DFT results

monoclinic Ag2 Al7 Y3 (C2/m, #12), Sn_Al center (6-fold site), 1 in 21 by PET-MAD-S 1.6 (machine-learned potential) → substitution energy E_sub 0.4 eV
tetragonal Au8 Co1 (I4/mmm, #139) by EAM (force field) (remark: not the ground state; without LO-TO splitting) → ω_max(Γ) 146 cm^-1
monoclinic S1 Sc4 Se4 Te1 (C2/m, #12) by LAK (remark: doubtful: it includes the strain energy of another functional's geometry) → formation enthalpy -1.7 eV per atom
orthorhombic ordered Ta₀.₅Nb₀.₅Au (010) (Cmm2, #35), 4.2 Å film by PBEsol → work function 4.6 eV
V2Mn4GeSi (P4/mmm), neutral V-on-Ge antisite, 32-atom cell by r2SCAN (remark: doubtful) → density of states within about 0.4 eV of the Fermi energy 0.405 states/eV per atom, spin polarisation near the Fermi level -92.27 %, total magnetic moment per cell 7.002 μ_B, maximum spin magnetic moment on a single atom 1.190 μ_B
CsRbAuP (Ama2), (010) surface, 15.2 Å film by r2SCAN+D4 → work function 2.0 eV
trigonal As2 Hf1 Sb2 Zr3 (P3m1, #156), neutral Vac_Zr center (site 2 of 3), 32-atom cell, from the pure elements by PBEsol → defect formation enthalpy ΔHf 3.2 eV
TlNbOF4 (C2), (100) surface, 13.9 Å film by HISS → ionization potential (IP) 9.1 eV
tetragonal Al2 Cu2 Pd2 Ti1 Zr1 (P-4m2, #115), W_Ti center, 1 in 4 by PBEsol → density of states within about 0.4 eV of the Fermi energy 0.369 states/eV per atom
La2Pd2Au3 (C2/m), (001) surface, 6.7 Å film by r2SCAN → work function 4.6 eV
tetragonal Ba1 Ga3 Pt1 (I4mm, #107), neutral Ga_Pt center, 25-atom cell, from the pure elements by HSE06 (remark: doubtful: it includes the strain energy of another functional's geometry) → defect formation enthalpy ΔHf 1.1 eV
rhombohedral C1 Hf2 Se1 (11-20) (R3m, #160), 10.1 Å film by r2SCAN+SOC → work function 3.9 eV
tetragonal Ga1 Ni7 P2 (I4/mmm, #139), neutral Vac_Ni center (10-fold site), 50-atom cell by r2SCAN → average outward breathing displacement of the defect's nearest neighbours -0.009 Å, maximum atomic displacement in the host lattice 0.056 Å
CoAl5 (P-3m1), (10-10) surface, 7.3 Å film by HSE06 → total magnetic moment per atom 0.3 μB/atom
Ti2InAl (P4/mmm), Mo substituting for Ti, 1 in 16 by PBEsol → density of states within about 0.4 eV of the Fermi energy 0.798 states/eV per atom
rhombohedral Co1 Cu2 Pt2 (10-11) (R-3m, #166), 6.9 Å film by MACE-MPA-0 (machine-learned potential) → surface energy per unit area 1.7 J m⁻²
stannite Cu₂CdGeTe₄, Pb_Cd center, 1 in 5 by r2SCAN+rVV10 (remark: doubtful) → substitution energy E_sub 0.8 eV
tetragonal Al5 Co1 Ni1 Ru3 (P4mm, #99) by r2SCAN → density of states within about 0.4 eV of the Fermi energy 0.531 states/eV per atom
trigonal Ca1 Cl6 Sb1 Tl1 (11-20) (P312, #149), 7.0 Å film by mBEEF → calculated smallest direct gap 3.613 eV
orthorhombic Au3 Ca2 Y1 (010) (Cmmm, #65), 7.6 Å film by PBEsol → work function 2.9 eV
VW2TaS8 (P3m1) by LDA → density of states within about 0.4 eV of the Fermi energy 0.366 states/eV per atom, spin polarisation near the Fermi level -1.86 %, maximum spin magnetic moment on a single atom 0.359 μ_B
monoclinic As1 Cd1 Sb1 Sn1 (010) (Cc, #9), 17.9 Å film by PBEsol → ionization potential (IP) 4.7 eV
orthorhombic C1 Cr2 Lu2 Si2 (Fmmm, #69) by HSE06 → density of states within about 0.4 eV of the Fermi energy 0.340 states/eV per atom
tetragonal ordered In₀.₅Al₀.₅Sb (P-4m2, #115) by GW (G₀W₀@r2SCAN) → calculated largest eigenvalue gap in the neighborhood of the Fermi level 1.174 eV, calculated electronic gap between occupied and empty levels 1.174 eV